With r²SCAN, we obtain for tetragonal La$_6$ZnGaIn$_4$ (space group I4/mmm) a volume of 29.5 Å³ per atom.